Computed values

| crystal | symmetry | system | theory | remark | quadrupole coupling eQVzz/h of ¹¹⁵In [MHz] |
|---|---|---|---|---|---|
| bixbyite In2O3 | Ia-3 | Ga on In's site next to N on O's site, charge 0, spin 1/2, on the In site with 6 O at a mean 2.19 Å, about C1 symmetry, nucleus: In with 6 O at 2.13 to 2.23 Å, 4.19 Å from the atom with the most spin | DD-PBE0 on HSE06 geometries | the sign means little, as η is near 1 | 103 |